Calculated properties

According to LAK, tetragonal LaGe$_2$TaO$_6$ [P4/mmm] has a calculated E$_{gap}$ of 0.00 eV.
At the DFT (LDA) level, HfSSe [Pm] shows a calculated E$_{gap}$ of 0.24 eV.
According to r2SCAN+D3(BJ), trigonal SnGeSi$_2$O$_8$ [P3] has a calculated E$_{gap}$ of 3.63 eV.
In the lab, PbS (Fm-3m) shows a band gap of 0.41 eV (cubic, 298 K). According to DFT (r2SCAN), galena (lead sulfide) [Fm$\bar{3}$m] has a calculated E$_{gap}$ of 0.70 eV.
According to DFT (LDA), orthorhombic ordered TiSi$_{0.5}$Ge$_{0.5}$ [Pmmm] ([100] axis strained by +1.6%, remaining dimensions unchanged) has a calculated E$_{gap}$ of 0.00 eV.
At the hybrid DFT (HSE06) level, trigonal YScInN$_3$ [P3m1] shows a calculated E$_{gap}$ of 2.26 eV.
According to DFT-PBEsol, rhombohedral FeCoNi$_2$ [R$\bar{3}$m] (under biaxial strain of -1.5% in the (0001) plane) has a calculated E$_{gap}$ of 0.00 eV.
According to DFT (r2SCAN), orthorhombic AgCo$_2$Ni [Pmm2] (fixed RhCo$_2$Ni cell) has a calculated E$_{gap}$ of 0.00 eV.